Computed values

substitutional Ga on the Mo site in amorphous Mo2C, mean value over the sites sampled
functional: PBEsol on r2SCAN geometries
remark: not checked against measurements; a learned potential made the glass; sites were chosen for an easy hop of the host's atom
binding energy to a neighboring Mo vacancy (positive = attractive): 0.28 eV

Li on Mo's site in amorphous Mo2C, mean over sites
functional: DFT (r2SCAN)
remark: not checked against measurements; a learned potential made the glass; only 1 site gave a value; sites were chosen for an easy hop of the host's atom
binding energy to a neighboring Mo vacancy (positive = attractive): 0.40 eV
vacancy-mediated migration barrier into an adjacent Mo vacancy: 0.11 eV
activation energy of the vacancy hop relative to that of Mo itself (difference in barriers minus vacancy binding): -1.14 eV

substitutional Nb on the Mo site in amorphous MoN, mean value over the sites sampled
functional: PBEsol on r2SCAN geometries
remark: not checked against measurements; a learned potential made the glass; only 2 sites gave a value; sites were chosen for an easy hop of the host's atom
binding energy to a neighboring Mo vacancy (positive = attractive): 0.17 eV
activation energy of the vacancy hop relative to that of Mo itself (difference in barriers minus vacancy binding): -0.49 eV